Computed values

At the DFT (r2SCAN) level, Cu2GeHgS2Te2 (space group C2, #5) shows a free path beyond which half of the heat is carried at 300 K by the Boltzmann equation in r2SCAN of 52.0 nm and a share of the heat-carrying phonons' scattering that is by four-phonon collisions at 300 K by the Boltzmann equation in r2SCAN of 22.0 %. At the DFT (r2SCAN) level, Y2GaP (space group Cmcm) shows a free path beyond which half of the heat is carried at 300 K by the Boltzmann equation in r2SCAN of 34.1 nm and a share of the heat-carrying phonons' scattering that is by four-phonon collisions at 300 K by the Boltzmann equation in r2SCAN of 7.8 %. According to r²SCAN+rVV10, Te4Zr (space group P4/mcc, #124) has a free path beyond which half of the heat is carried at 300 K by the Boltzmann equation in r2SCAN of 55.1 nm and a share of the heat-carrying phonons' scattering that is by four-phonon collisions at 300 K by the Boltzmann equation in r2SCAN of 3.0 %. According to DFT (r2SCAN), IrMg3O6 (space group R-3, #148) has a free path beyond which half of the heat is carried at 300 K by the Boltzmann equation in r2SCAN of 42.8 nm and a share of the heat-carrying phonons' scattering that is by four-phonon collisions at 300 K by the Boltzmann equation in r2SCAN of 4.9 %. According to DFT (r2SCAN), HgIn4P4S (space group R3m, #160) has a free path beyond which half of the heat is carried at 300 K by the Boltzmann equation in r2SCAN of 26.7 nm and a share of the heat-carrying phonons' scattering that is by four-phonon collisions at 300 K by the Boltzmann equation in r2SCAN of 25.1 %. According to r²SCAN+rVV10, GeInTe (space group R-3m, #166) has a free path beyond which half of the heat is carried at 300 K by the Boltzmann equation in r2SCAN of 85.8 nm and a share of the heat-carrying phonons' scattering that is by four-phonon collisions at 300 K by the Boltzmann equation in r2SCAN of 17.0 %. According to r²SCAN+rVV10, AlBa2LiSi2 (space group Ibam, #72) has a free path beyond which half of the heat is carried at 300 K by the Boltzmann equation in r2SCAN of 63.4 nm and a share of the heat-carrying phonons' scattering that is by four-phonon collisions at 300 K by the Boltzmann equation in r2SCAN of 7.0 %. At the DFT (r2SCAN) level, Cs3FeO3 (space group P2_1/c, #14) shows a free path beyond which half of the heat is carried at 300 K by the Boltzmann equation in r2SCAN of 3.4 nm and a share of the heat-carrying phonons' scattering that is by four-phonon collisions at 300 K by the Boltzmann equation in r2SCAN of 17.6 %. According to DFT (r2SCAN), antiperovskite CEr3Tl (space group Pm-3m, #221) has a free path beyond which half of the heat is carried at 300 K by the Boltzmann equation in r2SCAN of 10.1 nm and a share of the heat-carrying phonons' scattering that is by four-phonon collisions at 300 K by the Boltzmann equation in r2SCAN of 11.3 %. At the DFT (r2SCAN) level, FeO4Sr (space group I4_1/a, #88) shows a free path beyond which half of the heat is carried at 300 K by the Boltzmann equation in r2SCAN of 5.8 nm and a share of the heat-carrying phonons' scattering that is by four-phonon collisions at 300 K by the Boltzmann equation in r2SCAN of 15.4 %. At the DFT (r2SCAN) level, BaMnO6Te (space group P312, #149) shows a free path beyond which half of the heat is carried at 300 K by the Boltzmann equation in r2SCAN of 28.4 nm and a share of the heat-carrying phonons' scattering that is by four-phonon collisions at 300 K by the Boltzmann equation in r2SCAN of 6.1 %. According to DFT (r2SCAN), CTeY2 (space group P6_3/mmc, #194) has a free path beyond which half of the heat is carried at 300 K by the Boltzmann equation in r2SCAN of 16.3 nm and a share of the heat-carrying phonons' scattering that is by four-phonon collisions at 300 K by the Boltzmann equation in r2SCAN of 6.8 %.